Formula; Symmetry; Method; Result
Sr2ScAgF8; I4/mmm, tetragonal; DFT-r2SCAN; "density 4.610 g/cm³; mean distance to the nearest neighbour 2.259 Å; lattice constant a 5.662 Å; lattice constant c 10.79 Å; mean distance from the Sc site to its 8 nearest neighbours 2.178 Å"
In2SSe2; R-3m, rhombohedral; HSE06+D3; "density 5.658 g/cm³; mean distance to the nearest neighbour 2.665 Å; lattice constant a 3.901 Å; lattice constant c 28.03 Å; mean distance from the In site to its 6 nearest neighbours 2.737 Å"